detailed balance with unit sticking on optB88-vdW//rev-vdW-DF2 predicts that SiHCl$_3$* on Si-terminated t-MoSi$_2$(112) (remark: the same calculation in rev-vdW-DF2 missed its lab check on binding energies) has a log10(k$_{des}$/s⁻¹) at 200 °C of 11.2, a log10(k$_{des}$/s⁻¹) at 300 °C of 11.9 and a log10(k$_{des}$/s⁻¹) at 400 °C of 12.4.